Computed values

DFT (LDA) run on Zr3Ni3InSb2 (Imm2) finished: shear modulus = 79 GPa, tensile modulus = 200 GPa
DFT (r2SCAN) run on O3-lithium chromium oxide finished: shear modulus = 87 GPa, tensile modulus = 215 GPa
DFT (r2SCAN) run on BaCu2O4 (P2/m) finished: shear modulus = 26 GPa, tensile modulus = 69 GPa
DFT (r2SCAN) run on Hf5Ru3 (P4/mmm) finished: shear modulus = 88 GPa, tensile modulus = 226 GPa